Computed values

Crystal	Symmetry	Method	Result
Co2 In5 Ti4	P2/m	DFT (r2SCAN)	largest spin moment within a sphere 0.99 μB
Cl1 F3 Tc1	Cmmm	r2SCAN+rVV10	computed band gap 1.42 eV